First-principles data

Compound	Symmetry	Case	Functional	Remark	Result	observed
Ba2SrLa3N3O3	Cm, monoclinic	-	r2SCAN+D3(BJ)	-	ε∞ (isotropic average) 5.749; polarization-averaged long-wavelength refractive index 2.398	-
CaSnF6	Fm-3m	at 4 GPa	LDA	-	ε∞ (isotropic average) 1.947; polarization-averaged long-wavelength refractive index 1.395; birefringence Δn (ne − no) 0.000	-
RbC2O2	C2/m, monoclinic	-	LDA	-	ε∞ (isotropic average) 2.687; polarization-averaged long-wavelength refractive index 1.639	-
Na2Ge2O5	C2/m, monoclinic	-	r2SCAN+D3(BJ)-ATM	-	ε∞ (isotropic average) 2.958; polarization-averaged long-wavelength refractive index 1.720	-
Ca2MgTeS2	C2/c	-	EV93	-	ε∞ (isotropic average) 5.463; polarization-averaged long-wavelength refractive index 2.337	-
Ba2NiPdO6	P3m1	-	PBEsol	doubtful	ε∞ (isotropic average) 6.158; polarization-averaged long-wavelength refractive index 2.481	-
Sr4Mg2BiAsSb2	Pm, monoclinic	-	PBEsol	doubtful	ε∞ (isotropic average) 11.13; polarization-averaged long-wavelength refractive index 3.336	-
CuNbO3	C2/m, monoclinic	under biaxial strain of +0.8% in the (001) plane	PBEsol	doubtful	ε∞ (isotropic average) 6.415; polarization-averaged long-wavelength refractive index 2.533	-
CaMgTl2Cl6	R-3	-	N12	-	ε∞ (isotropic average) 3.383; polarization-averaged long-wavelength refractive index 1.839; birefringence Δn (ne − no) -0.031	-
Fr2KYI6	Fm-3m, cubic	-	PBEsol	-	ε∞ (isotropic average) 3.464; polarization-averaged long-wavelength refractive index 1.861; birefringence Δn (ne − no) 0.000	-
BaZrAsPO8	Cm, monoclinic	-2.4% biaxial (001) strain at constant perpendicular cell length	EV93	-	ε∞ (isotropic average) 3.121; polarization-averaged long-wavelength refractive index 1.767	-
Ga2SeTeS	Cc, monoclinic	-	r²SCAN	-	ε∞ (isotropic average) 7.133; polarization-averaged long-wavelength refractive index 2.671	-
CsRbK2Au2Sb2	Pm, monoclinic	-	r²SCAN	-	ε∞ (isotropic average) 6.572; polarization-averaged long-wavelength refractive index 2.564	-
K4IBrCl2F4	Amm2	-4.5% biaxial strain in the (001) plane, other dimensions held	GAM	-	ε∞ (isotropic average) 2.720; polarization-averaged long-wavelength refractive index 1.649	-
Cs4KCuO2Te	P4/mmm, tetragonal	at the lattice parameters of Cs4KCuO2Se	r²SCAN	doubtful	ε∞ (isotropic average) 3.504; polarization-averaged long-wavelength refractive index 1.872	-
zincblende GaN	-	-	r²SCAN	-	ε∞ (isotropic average) 5.504; polarization-averaged long-wavelength refractive index 2.346; birefringence Δn (ne − no) 0.000	electronic permittivity 5.35 (zinc blende, single crystal, 300 K), refractive index 2.5 (zincblende, at 413 nm)
SrAl2S4	I422, tetragonal	under biaxial strain of +1.6% in the (110) plane	AK13	-	ε∞ (isotropic average) 3.703; polarization-averaged long-wavelength refractive index 1.924	-
SrHfO3	Cmcm, orthorhombic	under biaxial strain of +3% in the (010) plane	r2SCAN+D3(BJ)	-	ε∞ (isotropic average) 4.074; polarization-averaged long-wavelength refractive index 2.018	-
ZnTe	R3m, rhombohedral	-	PBEsol	doubtful	ε∞ (isotropic average) 8.912; polarization-averaged long-wavelength refractive index 2.985	ZnTe (F-43m): electronic permittivity 7.28 (300 K), refractive index 3.1 (single crystal, at 590 nm)
GaAl2P2Sb	Imm2, orthorhombic	-	PBEsol	doubtful	ε∞ (isotropic average) 11.12; Tr(κL)/3 at 300 K 21.72 W/mK; direction-averaged lattice contribution to the thermal conductivity at 300 K with every element isotopically pure 22.10 W/mK; polarization-averaged long-wavelength refractive index 3.336	-
Ba2Bi2O2Se3	C2/m, monoclinic	-	PBEsol	-	ε∞ (isotropic average) 9.371; polarization-averaged long-wavelength refractive index 3.061	-
CsIn4I5	I4/m, tetragonal	-	SG4	-	ε∞ (isotropic average) 5.724; polarization-averaged long-wavelength refractive index 2.393	-
InCuSnS3	P2_1/m, monoclinic	-	r²SCAN	doubtful	ε∞ (isotropic average) 11.05; polarization-averaged long-wavelength refractive index 3.324	-
SrCaAl2Si2O8F2	C2, monoclinic	-	SG4	-	ε∞ (isotropic average) 2.954; polarization-averaged long-wavelength refractive index 1.719	-
KTlO2	P6_3/mmc, hexagonal	at the lattice parameters of KInO2	PBEsol	doubtful	ε∞ (isotropic average) 4.752; polarization-averaged long-wavelength refractive index 2.180	-
Mg3CdTe2S2	Cmm2, orthorhombic	-	r²SCAN	-	ε∞ (isotropic average) 4.941; polarization-averaged long-wavelength refractive index 2.223	-
Cs2SrZn2Se3S	Cm, monoclinic	-	r²SCAN	-	ε∞ (isotropic average) 4.421; polarization-averaged long-wavelength refractive index 2.103	-
Ba2ZrSnO6	Fm-3m, cubic	-	r²SCAN	-	ε∞ (isotropic average) 4.275; polarization-averaged long-wavelength refractive index 2.068; birefringence Δn (ne − no) 0.000	-
Ag2SiTe3	P2_1/c, monoclinic	-	PBEsol	doubtful	ε∞ (isotropic average) 13.50; polarization-averaged long-wavelength refractive index 3.675	-
CuGaSe2	I-42m	-	PBEsol	-	ε∞ (isotropic average) 8.247; polarization-averaged long-wavelength refractive index 2.872	CuGaSe2 (I-42d): electronic permittivity 7.3 (298 K, from refractive index squared); CuGaSe2 (chalcopyrite, I-42d): refractive index 2.72
NaTlSe3	Cm, monoclinic	-	PBEsol	doubtful	ε∞ (isotropic average) 15.50; polarization-averaged long-wavelength refractive index 3.937	-
MgCdZn2TeSe3	Cm, monoclinic	applied [010]–[001] shear of +0.75%	PBEsol	doubtful	ε∞ (isotropic average) 7.121; polarization-averaged long-wavelength refractive index 2.668	-